Computed values

Ni₇Ta (space group Fm-3m, cubic), -1.5% uniaxial strain along [110]
functional: PBEsol
electronic DOS in a window of about ±0.2 eV centered on the Fermi energy: 1.320 states/eV per atom
strain energy per atom: 2.252 meV per atom
σ (uniaxial, tension positive): -4.370 GPa

GaAl₂Fe₉ (space group C2/m, monoclinic), C2/m order
functional: HSE06
remark: doubtful: the cells may be in different spin or electronic states, so their differences needn't come from the stated change
electronic DOS in a window of about ±0.4 eV centered on the Fermi energy: 0.336 states/eV per atom
spin polarization near the Fermi level: -31.96 %
maximum site-projected spin moment: 3.001 Bohr magnetons

C₆H₈Al₂O₄ (space group P-1, triclinic), -1% uniaxial strain along [001]
functional: HSE06+D3(BJ)
remark: doubtful
mh* (harmonic average over directions): 1.150 m₀

Cd4ZnS4Te (space group Imm2)
functional: WC
remark: doubtful
mh* (harmonic average over directions): 0.518 m₀

Au₉Fe₇ (space group I4/mmm, tetragonal)
functional: EAM (force field)
remark: not the ground state; doubtful: it relaxed to a cell whose proportions differ from the given one's by over 8%
V/N: 14.1 Å³ per atom

CrNi6Sb (space group P4/mmm), +0.8% uniaxial strain along [110]
functional: PBEsol
net magnetization: 0.30 μ_B/atom

SrSc2FeO6 (space group R-3)
functional: r²SCAN
V/N: 12.5 Å³ per atom

Ni₄Pt₃Ge₄ (space group P3m1, trigonal), +2.4% uniaxial strain along [0001]
functional: PBEsol
electronic DOS in a window of about ±0.4 eV centered on the Fermi energy: 0.451 states/eV per atom
strain energy per atom: 1.938 meV per atom
σ (uniaxial, tension positive): 1.966 GPa

Mg₃Be₂Se₂Te₃ (space group R3m, rhombohedral), +1% biaxial strain in the (0001) plane
functional: HSE06
V/N: 26.6 Å³ per atom

Nb7Sn (space group I4/mmm), +2.4% biaxial strain in the (110) plane
functional: SG4
electronic DOS in a window of about ±0.2 eV centered on the Fermi energy: 1.223 states/eV per atom

Sn₅Ge₃O₈ (space group I4mm, tetragonal)
functional: LDA
mh* (harmonic average over directions): 1.147 m₀

In₅As₂P₂Sb (space group P1, triclinic), P1 order with 56% unlike pairs
functional: HSE06
theoretical E_gap: 0.70 eV

SbNO (space group Cc, monoclinic)
functional: PBEsol
B0: 19 GPa

Sc3Y2Ga2N7 (space group R3m), on the lattice of Sc3In2Ga2N7
functional: HLE16
mh* (harmonic average over directions): 0.591 m₀

Al₄Co₃Ni (space group P4/mmm, tetragonal)
functional: optB88-vdW
ΔHf: -0.62 eV/atom

hexagonal YSi₂, +2% uniaxial strain along [0001]
functional: HSE06
electronic DOS in a window of about ±0.2 eV centered on the Fermi energy: 0.549 states/eV per atom
average vF: 7.559 10⁵ m/s
σ (uniaxial, tension positive): 2.256 GPa